Calculated properties

With the study of a defect in DD-RSH-CAM (with r²SCAN's lattice and size correction), we obtain for Mg on Ca's site in Ca2MgO3 (P-3m1) an EC − ED (DD-RSH-CAM) of 6.18 eV and a deepest defect level from the nearest band edge (DD-RSH-CAM) of 1.40 eV. Calculations on a LiRu₂O₆(100) slab (#136) with r2SCAN yield an electron work function of 6.9 eV. Calculations on La₃GaN (#140) (non-spin-polarized) with r2SCAN yield a calculated band gap of 0.0 eV. With r²SCAN+rVV10, we obtain for the (001) surface of La4N3 (C2/m) a surface formation energy of 0.8 J m⁻². Calculations on interstitial Na in Lu2Zr2O7 (C2/m) with the study of a defect (r²SCAN, against HSE06's band edges, with one trapped carrier's self-interaction removed) yield a mid-gap defect formation energy in the most favourable chemical-potential limit of -1.04 eV and a mid-gap formation enthalpy ΔHf of the Na interstitial (Δμ_Na = 0 relative to the element) of -1.15 eV. With r2SCAN, we obtain for CaGa₂Te₄ (#66) an electronic contribution to the dielectric constant from r2SCAN of 8.70. With r2SCAN, we obtain for Hf₆IrN₄ (#63) a shear modulus of 132 GPa and an E-modulus of 333 GPa. With r2SCAN, we obtain for the point defect Znᵢ in ordered Ge₀.₅Si₀.₅S₂ (#82) an intercalation voltage for one added Zn atom of -0.45 V, a volume change on inserting one Zn atom of 27.0 Å3 and a ΔM_tot of the cell on adding one Zn atom of 0.00 μ_B. With r2SCAN, we obtain for a Hg₃TeSe₂(130) slab (#44) a surface formation energy of 0.1 J m⁻². Calculations on Sr₃Co₂O₆ (#167) with HSE06 yield a calculated minimum direct energy gap of 2.69 eV. Calculations on Ba₃PtGa₂ (#62) with r2SCAN yield a D_calc of 5.96 g/cc, a decomposition energy (negative if stable) of 86 meV/atom, a cohesive energy per atom of 3.48 eV atom⁻¹ and a Fermi-level density of states of 0.89 per eV per atom. Calculations on Nd₅AgSe₈ (#82) with DD-r²SCANH (remark: 4f levels left out) yield an Eg^dir − Eg (DD-r2SCANH) of 0.17 eV. Calculations on the point defect Hᵢ in K₃AuSn₄ (#59) with the study of a defect (r²SCAN, against HSE06's band edges) yield a mid-gap defect formation energy in the most favourable chemical-potential limit of 1.25 eV. Calculations on Zr₂N₂Te (#194) with r2SCAN yield a D_calc of 6.70 g/cc, a decomposition energy (negative if stable) of -65 meV/atom, a cohesive energy per atom of 6.29 eV atom⁻¹ and a Fermi-level density of states of 0.09 per eV per atom. With RPBE, we obtain for a La₂Re₂Si₂C(001) slab (#12) an E_ads(H) from RPBE of -0.42 eV. With r2SCAN, we obtain for Sc₃Ni₆Sn₅ (#71) a mean atomic volume of 17 A^3/atom.